Ti4Co7Ni [P2/m], at 10 GPa; r²SCAN; calculated bandgap 0.00 eV
Ge5C [P3m1]; PBEsol; calculated bandgap 0.00 eV
chalcopyrite beryllium silicon nitride; GW (G0W0@r2SCAN); calculated bandgap 5.08 eV
ordered In0.5Ga0.25Al0.25As0.75P0.25 [Cm], +1% biaxial strain in the (001) plane; HSE06; calculated bandgap 1.23 eV
Pt2CoAl3 [P4/mmm], -0.75% uniaxial strain along [110]; HISS; calculated bandgap 0.00 eV
Ti4C [Pm-3m]; HSEsol; calculated bandgap 0.00 eV
tetragonal Fe2B [I4/mcm], at 16 GPa; v2-sregTM; calculated bandgap 0.00 eV; vs experiment: Fe2B (I4/mcm) at ambient pressure: band gap 0 eV (a metal, no gap)
Hg2STe [R3m]; AM05; calculated bandgap 0.00 eV
calcium pyrotantalate (Ca2Ta2O7) [Cmcm], at 20 GPa; PBEsol; calculated bandgap 2.96 eV
Mo5Al [Cmmm]; LDA; calculated bandgap 0.00 eV
KLiZnO2 [P3m1]; LDA; calculated bandgap 1.72 eV
AgHS [Aem2], +1.5% biaxial strain in the (100) plane, other dimensions held; HSE06+D3; calculated bandgap 3.01 eV
Pd3ZnO6 [Cmmm]; LDA (remark: doubtful: the gap is so narrow that the bands may be crossed or inverted); calculated bandgap 0.09 eV
ZnY2GeO6 [R-3]; r²SCAN; calculated bandgap 4.45 eV
SrW2O6 [C2/m], -1.5% biaxial strain in the (001) plane; PBEsol; calculated bandgap 1.26 eV
C3IN [P21/m], on the lattice of C3BrN; PBEsol+D3(BJ) (remark: doubtful: it relaxed to a cell whose proportions differ from the given one's by over 8%); calculated bandgap 2.42 eV
KLaCs2I6 [R3]; HSE06; calculated bandgap 4.63 eV
FeRhCoSi [F-43m], -2% uniaxial strain along [001]; HSE06; calculated bandgap 0.00 eV
SiH3Br [Pmn21]; HSE12s; calculated bandgap 5.82 eV
Y2NiP [Amm2]; HSE06; calculated bandgap 0.00 eV
Ag2HgGeS3Se [Cm]; HSE12s; calculated bandgap 1.20 eV
BaSrCu3O5 [Amm2], -2% biaxial strain in the (001) plane; HSE06; calculated bandgap 0.00 eV
HfNbInC [P-3m1]; PBEsol+DMFT; calculated bandgap 0.00 eV
GaAl4N5 [Immm], -3% uniaxial strain along [010]; PBEsol; calculated bandgap 3.15 eV